Calculated properties

amorphous In-Ga-Zn oxide (In:Ga:Zn = 1:2:1), Ga atom (bonded to 5 O at 1.84 to 2.32 Å), defect-free, quenched sample 4
functional: r2SCAN
remark: such values missed their lab check; a learned potential made the glass
quadrupole coupling C_Q of ⁷¹Ga: 25.7 MHz
field-gradient asymmetry η: 0.63